Computed values

CsCl-type AgCd, on the lattice of MgAg
functional: DFT (PBE)
density of states within about 0.2 eV of the Fermi energy: 0.254 states/eV per atom
mean Fermi velocity ⟨v_F⟩: 14.56 10⁵ m/s
Hill shear modulus: 21.42 GPa
Young's modulus E in the Hill approximation: 59.92 GPa
single-crystal elastic constant C11: 102.7 GPa
single-crystal elastic constant C12: 96.60 GPa

CsRbI2 (space group P4/mmm)
functional: PBE+D3(BJ)
lowest optical phonon frequency at Γ (imaginary shown as negative): 36.16 cm-1

ordered Sc0.5Al0.5N (space group P4/mmm)
functional: GW (G₀W₀@PBE)
theoretical smallest valence-to-conduction band gap at the same k-point: 1.819 eV

Li2PdPtZn4 (space group R-3m), -3% uniaxial strain along [11-20]
functional: DFT-LDA
density of states within about 0.2 eV of the Fermi energy: 0.298 states/eV per atom
ΔE vs. the undeformed cell: 1.338 meV atom⁻¹
σ (uniaxial, tension positive): -0.527 GPa

SnSi7C8 (space group P3m1), +3% uniaxial strain along [11-20], other dimensions held
functional: GFN1-xTB (tight binding)
ΔE vs. the undeformed cell: 12.22 meV atom⁻¹
σ (uniaxial, tension positive): 11.06 GPa

ordered GeS0.25Te0.75 (space group Pm), +1% uniaxial strain along [001]
functional: rev-vdW-DF2
lattice constant a: 4.308 Å
unit-cell parameter b: 4.117 Å
lattice constant c: 12.03 Å
ρ_calc: 5.506 g/cm^3
average nearest-neighbor distance: 2.714 Å
smallest first-neighbour distance of sulfur: 2.489 Å

Ca2O4Sn (space group Pbam)
functional: BLYP
remark: doubtful: it includes the strain energy of another functional's geometry
formation energy per atom: -2.6 eV/atom

AgNi4Zr (space group F-43m), on the lattice of ZrNi4Zn
functional: DFT (PBEsol)
density of states within about 0.2 eV of the Fermi energy: 0.626 states/eV per atom

Cd3Hg2SSe5Zn (space group P3m1)
functional: LAK
theoretical smallest valence-to-conduction band gap at the same k-point: 0.382 eV

Cs2Na4Ni2O5 (space group P42/mnm)
functional: PBE+U
largest atomic spin magnetic moment: 1.580 Bohr magnetons

ordered Mg0.75Zn0.25O (space group Imm2)
functional: DFT (PBE)
lattice constant a: 3.514 Å
unit-cell parameter b: 8.591 Å
lattice constant c: 6.071 Å
ρ_calc: 3.665 g/cm^3
average nearest-neighbor distance: 2.024 Å

BaAl2HfO6 (space group P4/mmm)
functional: PW91
theoretical band gap E_g: 2.2 eV